At the PBEsol level, Ga substituting for Sn in ZrPt6Sn (space group P4/mmm) (1 in 4) shows a ΔE_sub of -0.3 eV.
At the PET-OMat-S (machine-learned potential) level, Fe4 Pt3 Re1 (space group Fmm2) (remark: not the ground state) shows a polycrystalline shear wave velocity of 2.646 km/s and a Debye temperature ΘD from the average sound velocity of 377.8 K.
According to LDA, Fe15 Ni1 Rh4 Ta4 (space group R3m) has a DOS within ~0.4 eV of EF of 1.142 states/eV per atom, a degree of spin polarisation around EF of 0.10 % and a maximum atom-resolved spin moment of 1.687 μ_B.
According to PBEsol, the (010) surface of Sr2CaIn2As4 (space group C2/m) (8.5 Å film) has an average nearest-neighbor distance ⟨dNN⟩ of 2.753 Å, a z_max − z_min of the slab's atomic positions of 7.620 Å and a minimum nearest-neighbour distance of 2.362 Å.